FeGaI6 (space group Cm), pressure: 2 GPa by r2SCAN+D3(BJ) -> net magnetic moment 0.62 μB per atom
Ru4IrCo (space group P3m1), -2.4% uniaxial strain along [11-20] by LDA -> net magnetic moment 0.21 μB per atom
MnIrZn4 (space group C2/m), +1.5% [100] uniaxial strain, lateral dimensions fixed by HSE06 -> net magnetic moment 0.00 μB per atom
Co7CuN2 (space group P4/mmm) by HSE06 -> net magnetic moment 1.24 μB per atom
GdPd2Si2 (space group I4/mmm), uniaxially strained by -3% along [001] by HSE03 -> net magnetic moment 1.41 μB per atom
RuFe2ZnC (space group P4/mmm), +3.6% [001] uniaxial strain, lateral dimensions fixed by PBEsol+SOC -> net magnetic moment 0.78 μB per atom
MnHfF6 (space group Fm-3m), magnetic configuration: parallel by LDA+U -> net magnetic moment 0.62 μB per atom
V2TiS4Se2 (space group P3m1) by rev-vdW-DF2 -> net magnetic moment 0.17 μB per atom
IrCr2PO8 (space group Cmmm) by r²SCAN (remark: doubtful) -> net magnetic moment 0.33 μB per atom
Fe6ZnGe (space group P4/mmm) by GAM -> net magnetic moment 1.94 μB per atom
Co8Ga (space group I4/mmm) by GAM -> net magnetic moment 1.52 μB per atom
CoAu2NiIn (space group P3m1) by r²SCAN -> net magnetic moment 0.46 μB per atom